Calculated properties

1. Ca₂PtO₄ (space group Pbam): r2SCAN volume 12.7 Å³/atom
2. La₂Au₃Cu (space group Pmm2): HSEsol density of states within about 0.4 eV of the Fermi level 0.566 states/eV per atom
3. PdIn (space group Pm-3m), Mn substituting for In, 1 in 16: PBEsol density of states within about 0.4 eV of the Fermi level 0.360 states/eV per atom, spin polarisation near the Fermi level -6.05 %, net spin moment of the cell 4.626 μB, largest spin moment on one atom 4.136 μB
4. Hf₂ZrIrAu₂Al₃ (space group Amm2), Ti on the Zr site, substitution level 1/4: HSE06 substitution energy 0.68 eV